First-principles data

compound; case; functional; remark; result
InGaZnO4 (amorphous, low density, 4.75 g/cm³); O atom (bonded to 2 In, 1 Ga and 1 Zn at 1.92 to 2.29 Å), quenched sample no. 1, free of defects; r2SCAN; "such values missed their lab check; a learned potential made the glass"; "¹⁷O quadrupolar coupling constant C_Q -2.25 MHz; EFG asymmetry parameter η 0.36"
amorphous In-Ga-Zn oxide (In:Ga:Zn = 4:1:1); "O atom (bonded to 2 In and 1 Ga; 3.31 Å from the defect) at an O vacancy holding one H (charge -1; as H on metal; the missing O was bonded to 4 In; nearest metals Ga at 1.7 Å, In at 1.7 Å, In at 1.8 Å, In at 3.2 Å and Zn at 3.6 Å)"; r2SCAN; "such values missed their lab check; a learned potential made the glass; it may ionize in a larger cell; metals trap two of the electrons, and in HSE06 such forms are almost never as stable as charge +1"; "¹⁷O quadrupolar coupling constant C_Q 4.19 MHz; EFG asymmetry parameter η 0.23"
amorphous In-Ga-Zn oxide (In:Ga:Zn = 1:3:2); "O atom (bonded to 2 In, 1 Ga and 1 Zn; 3.31 Å from the defect) at an O vacancy (charge 0; the missing O was bonded to 2 In, 1 Ga and 1 Zn; nearest metals In at 1.4 Å, Ga at 1.6 Å, In at 2.5 Å, Zn at 2.6 Å and Ga at 3.7 Å)"; LAK on r2SCAN geometries; "such values missed their lab check; a learned potential made the glass"; ¹⁷O quadrupolar coupling constant C_Q -1.58 MHz
amorphous In-Ga-Zn-O (In:Ga:Zn = 10:1:1); "O atom (bonded to 3 In and 1 Zn; 3.64 Å from the defect) at interstitial H (charge -1; as a hydroxyl; nearest metals In at 2.6 Å, Ga at 2.7 Å, In at 2.7 Å, In at 3.1 Å and Zn at 3.2 Å)"; r2SCAN; "such values missed their lab check; a learned potential made the glass; metals trap two of the electrons, and in HSE06 such forms are almost never as stable as charge +1; includes a lasting rearrangement of the glass; the sign means little, as η is near 1"; "¹⁷O quadrupolar coupling constant C_Q -2.09 MHz; EFG asymmetry parameter η 0.97"
amorphous In-Ga-Zn-O (In:Ga:Zn = 4:2:3); O atom (bonded to 1 In, 1 Ga and 1 Zn at 1.83 to 2.19 Å), quenched sample no. 5, free of defects; HSE06 on r2SCAN geometries; "such values missed their lab check; a learned potential made the glass"; ¹⁷O quadrupolar coupling constant C_Q 4.91 MHz
a-GaZnO (Ga:Zn = 1:1); O atom (bonded to 1 Ga and 2 Zn at 1.81 to 1.92 Å), quenched sample no. 2, free of defects; r2SCAN with semicore states; "such values missed their lab check; a learned potential made the glass; the sign means little, as η is near 1"; ¹⁷O quadrupolar coupling constant C_Q 4.44 MHz
a-InZnO (In:Zn = 1:1); "O atom (bonded to 1 In and 3 Zn; 3.56 Å from the defect) at interstitial H (charge -1; as H on metal; nearest metals Zn at 1.6 Å, In at 1.9 Å, Zn at 2.4 Å, Zn at 2.7 Å and In at 2.8 Å)"; r2SCAN; "such values missed their lab check; a learned potential made the glass; usually not the lowest form at this charge"; "¹⁷O quadrupolar coupling constant C_Q 3.32 MHz; EFG asymmetry parameter η 0.61"
amorphous In-Ga-Zn oxide (In:Ga:Zn = 1:2:1); "O atom (bonded to 3 Ga; 3.87 Å from the defect) at an O vacancy (charge 0; the missing O was bonded to 3 In; nearest metals In at 1.8 Å, In at 2.0 Å, In at 2.6 Å, Ga at 3.4 Å and Ga at 4.0 Å)"; HSE06 on r2SCAN geometries; "such values missed their lab check; a learned potential made the glass; includes a lasting rearrangement of the glass"; ¹⁷O quadrupolar coupling constant C_Q 6.24 MHz
a-GaZnO (Ga:Zn = 5:1); "O atom (bonded to 2 Ga and 2 Zn; 3.20 Å from the defect) at an O vacancy holding two H (charge +2; as one H on metal and a hydroxyl; the missing O was bonded to 2 Ga and 2 Zn; nearest metals Ga at 1.8 Å, Zn at 2.2 Å, Ga at 2.3 Å, Zn at 2.5 Å and Ga at 3.2 Å)"; r2SCAN; "such values missed their lab check; a learned potential made the glass"; "¹⁷O quadrupolar coupling constant C_Q -2.77 MHz; EFG asymmetry parameter η 0.18"
a-InGaO (In:Ga = 1:1); "O atom (bonded to 3 In and 1 Ga; 2.72 Å from the defect) at an O vacancy (charge +2; the missing O was bonded to 3 In and 1 Ga; nearest metals Ga at 2.0 Å, In at 2.3 Å, In at 2.5 Å, In at 2.7 Å and In at 3.3 Å)"; HSE06 on r2SCAN geometries; "such values missed their lab check; a learned potential made the glass"; ¹⁷O quadrupolar coupling constant C_Q 1.80 MHz
a-InZnO (In:Zn = 1:3); O atom (bonded to 1 In and 3 Zn at 1.91 to 2.16 Å) (the 2nd highest in coupling of 3 such), quenched sample no. 4, free of defects; r2SCAN; "such values missed their lab check; a learned potential made the glass"; "¹⁷O quadrupolar coupling constant C_Q 1.39 MHz; EFG asymmetry parameter η 0.21"
amorphous In-Ga-Zn oxide (In:Ga:Zn = 1:1:4); "O atom (bonded to 1 In and 3 Zn; 3.48 Å from the defect) at interstitial H (charge -1; as H on metal; nearest metals Ga at 1.6 Å, Zn at 2.6 Å, Zn at 2.9 Å, Zn at 3.0 Å and Zn at 3.0 Å)"; r2SCAN; "such values missed their lab check; a learned potential made the glass; usually not the lowest form at this charge"; "¹⁷O quadrupolar coupling constant C_Q 3.42 MHz; EFG asymmetry parameter η 0.70"
amorphous In-Ga-Zn-O (In:Ga:Zn = 3:1:2); "O atom (bonded to 4 In; 2.67 Å from the defect) at an O vacancy (charge +2; the missing O was bonded to 2 In and 2 Zn; nearest metals Zn at 1.9 Å, In at 2.2 Å, In at 2.3 Å, Zn at 2.5 Å and In at 3.6 Å)"; LAK on r2SCAN geometries; "such values missed their lab check; a learned potential made the glass"; ¹⁷O quadrupolar coupling constant C_Q -2.19 MHz
amorphous In-Ga-Zn oxide (In:Ga:Zn = 1:1:2); "O atom (bonded to 2 In, 1 Ga and 1 Zn; 3.05 Å from the defect) at an O vacancy holding two H (charge +2; as one H on metal and a hydroxyl; the missing O was bonded to 1 In, 1 Ga and 2 Zn; nearest metals In at 2.0 Å, Zn at 2.2 Å, Zn at 2.4 Å, Ga at 2.6 Å and Zn at 3.5 Å)"; r2SCAN; "such values missed their lab check; a learned potential made the glass; includes a lasting rearrangement of the glass"; "¹⁷O quadrupolar coupling constant C_Q -3.89 MHz; EFG asymmetry parameter η 0.44"
amorphous In-Ga-Zn-O (In:Ga:Zn = 2:2:1); "O atom (bonded to 4 In; 3.77 Å from the defect) at interstitial H (charge -1; as H on metal; nearest metals In at 1.9 Å, In at 2.0 Å, In at 2.2 Å, Zn at 2.9 Å and Ga at 3.2 Å)"; HSE06 on r2SCAN geometries; "such values missed their lab check; a learned potential made the glass; usually not the lowest form at this charge"; ¹⁷O quadrupolar coupling constant C_Q -2.19 MHz
amorphous In-Ga-Zn-O (In:Ga:Zn = 5:1:6); "O atom (bonded to 2 In and 1 Zn; 2.76 Å from the defect) at an O vacancy holding one H (charge -1; as H on metal; the missing O was bonded to 3 In; nearest metals In at 1.9 Å, In at 2.2 Å, In at 2.4 Å, In at 2.5 Å and Ga at 3.6 Å)"; r2SCAN; "such values missed their lab check; a learned potential made the glass; it may ionize in a larger cell; metals trap two of the electrons, and in HSE06 such forms are almost never as stable as charge +1; includes a lasting rearrangement of the glass"; "¹⁷O quadrupolar coupling constant C_Q 5.24 MHz; EFG asymmetry parameter η 0.15"
amorphous In-Ga-Zn-O (In:Ga:Zn = 2:3:1); O atom (bonded to 4 In at 2.12 to 2.45 Å), quenched sample no. 2, free of defects; r2SCAN; "such values missed their lab check; a learned potential made the glass"; "¹⁷O quadrupolar coupling constant C_Q 2.92 MHz; EFG asymmetry parameter η 0.75"
amorphous In-Ga-Zn-O (In:Ga:Zn = 5:1:3); "O atom (bonded to 3 In; 2.72 Å from the defect) at interstitial H (charge -1; as a hydroxyl; nearest metals Zn at 2.6 Å, In at 2.6 Å, Zn at 3.0 Å, In at 3.0 Å and In at 3.2 Å)"; r2SCAN; "such values missed their lab check; a learned potential made the glass; it may ionize in a larger cell; metals trap two of the electrons, and in HSE06 such forms are almost never as stable as charge +1; includes a lasting rearrangement of the glass"; "¹⁷O quadrupolar coupling constant C_Q 4.68 MHz; EFG asymmetry parameter η 0.29"
Ga2O3 in the amorphous phase; "O atom (bonded to 3 Ga; 2.99 Å from the defect) at an O vacancy holding one H (charge -1; as H on metal; the missing O was bonded to 3 Ga; nearest metals Ga at 1.5 Å, Ga at 1.7 Å, Ga at 2.2 Å, Ga at 2.9 Å and Ga at 3.4 Å)"; r2SCAN; "such values missed their lab check; a learned potential made the glass; metals trap two of the electrons, and in HSE06 such forms are almost never as stable as charge +1; includes a lasting rearrangement of the glass"; "¹⁷O quadrupolar coupling constant C_Q 3.43 MHz; EFG asymmetry parameter η 0.41"
amorphous In-Ga-Zn-O (In:Ga:Zn = 2:1:1); O atom (bonded to 2 Ga and 1 Zn at 1.83 to 2.03 Å), quenched sample no. 7, free of defects; r2SCAN; "such values missed their lab check; a learned potential made the glass"; "¹⁷O quadrupolar coupling constant C_Q -4.18 MHz; EFG asymmetry parameter η 0.51"
amorphous In-Ga-Zn-O (In:Ga:Zn = 1:3:6); "O atom (bonded to 1 In, 1 Ga and 1 Zn; 2.85 Å from the defect) at an O vacancy holding one H (charge +1; as H on metal; the missing O was bonded to 1 Ga and 3 Zn; nearest metals Ga at 1.7 Å, Zn at 2.1 Å, Zn at 2.4 Å, Zn at 2.8 Å and Zn at 3.3 Å)"; r2SCAN; "such values missed their lab check; a learned potential made the glass"; "¹⁷O quadrupolar coupling constant C_Q 5.68 MHz; EFG asymmetry parameter η 0.59"
amorphous In-Ga-Zn oxide (In:Ga:Zn = 3:1:1); "O atom (bonded to 3 In and 1 Ga; 2.94 Å from the defect) at an O vacancy (charge 0; the missing O was bonded to 2 In and 1 Ga; nearest metals Ga at 1.6 Å, In at 1.9 Å, In at 2.6 Å, In at 3.5 Å and In at 3.7 Å)"; HSE06 on r2SCAN geometries; "such values missed their lab check; a learned potential made the glass; it may ionize in a larger cell"; ¹⁷O quadrupolar coupling constant C_Q 4.08 MHz
amorphous In-Ga-Zn oxide (In:Ga:Zn = 2:1:3); "O atom (bonded to 2 In and 2 Zn; 3.13 Å from the defect) at interstitial H (charge +1; as a hydroxyl; nearest metals Zn at 2.5 Å, Zn at 2.5 Å, In at 2.7 Å, Zn at 2.7 Å and In at 3.0 Å)"; HSE06 on r2SCAN geometries; "such values missed their lab check; a learned potential made the glass; the sign means little, as η is near 1"; ¹⁷O quadrupolar coupling constant C_Q -1.27 MHz
a-InGaO (In:Ga = 1:2); "O atom (bonded to 1 In and 3 Ga; 3.50 Å from the defect) at interstitial H (charge +1; as a hydroxyl; nearest metals Ga at 2.5 Å, Ga at 2.6 Å, In at 2.7 Å, Ga at 2.7 Å and In at 2.9 Å)"; LAK on r2SCAN geometries; "such values missed their lab check; a learned potential made the glass; includes a lasting rearrangement of the glass"; ¹⁷O quadrupolar coupling constant C_Q 2.10 MHz